crystal, space group, system, method, remark, result
"SiO2(101) (α-cristobalite, 4.9 single silanols/nm²)", -, "band of the symmetric Si-C stretch of CH3 bonded to Si (one mode per cell) at the reacting site after the step O-H* + SiMe3(NEt2) → O-SiMe2(NEt2)* + CH4, cell covering 1.6 square nanometres", rev-vdW-DF2, "such values missed their lab check in r2SCAN+rVV10; the product may have lower forms; less sure, as it couples to atoms that were held", vibrational frequency in the harmonic approximation 587 cm⁻¹
Ru(0001) with no preadsorbed species, -, "gain peak (mostly the umbrella of CH3 bonded to three Ru) in the infrared difference spectrum (after less before, reacting groups only, field normal to the surface, 20 cm-1 line width) of the step SiMe3* → SiMe2* + Me* (earlier: SiMe3(NMe2) dissociates at its bond to NMe2), cell covering 1.0 square nanometres", r2SCAN+rVV10, such values missed their lab check in r2SCAN+rVV10; the product may have lower forms, vibrational frequency in the harmonic approximation 1172 cm⁻¹
HfSiO4 (hafnium silicate), "I41/amd, No. 141", "La_Hf-H_i, charge 0, C1 symmetry, local vibrational mode: the highest of 4, mainly a stretch of O-H", DFT (r2SCAN), "rough, as the stretch pulls hard on its neighbours", "vibrational frequency in the harmonic approximation 3227 cm⁻¹; ω_harm (96-site cell, 1 k-point) 3145 cm⁻¹; harmonic LVM frequency ω after D-for-H substitution at the defect 2350 cm⁻¹; harmonic vibrational frequency with ¹⁸O substituted for ¹⁶O at an O site 0.99 Å from the defect H atom 3216 cm⁻¹"
A-lanthanum oxide, -, "N_O-V_La, charge +2, at a 4-fold site of O, C1 symmetry, local vibrational mode: the 2nd highest of 3, mainly a stretch of O-N", DFT (r2SCAN), "its lab check passed, but had no case like this", vibrational frequency in the harmonic approximation 1194 cm⁻¹; harmonic LVM frequency (defect nitrogen as ¹⁵N instead of ¹⁴N) 1169 cm⁻¹; harmonic vibrational frequency with ¹⁸O substituted for ¹⁶O at an O site 1.27 Å from the defect N atom 1173 cm⁻¹